First-principles data

Au4Ag2Cd3 in C2/m, -2.4% biaxial strain in the (010) plane
functional: DFT (PBEsol)
remark: doubtful
E<sub>strain</sub>: 10.08 meV/atom

TaCr<sub>3</sub>S<sub>8</sub> in #166, spins parallel
functional: DFT-LDA
net spin moment: 0.55 Bohr magnetons per atom